Calculated properties

non-crystalline InGaZnO4, O atom (bonded to 1 In, 1 Ga and 1 Zn; 3.31 Å from the defect) at interstitial H (charge -1; as a hydroxyl; nearest metals Zn at 2.4 Å, In at 2.6 Å, In at 2.6 Å, Zn at 2.8 Å and In at 3.2 Å) / LAK on r²SCAN geometries (remark: such values missed their lab check; a learned potential made the glass; it may ionize in a larger cell; metals trap two of the electrons, and in HSE06 such forms are almost never as stable as charge +1; includes a lasting rearrangement of the glass) / C_Q(¹⁷O) -3.67 MHz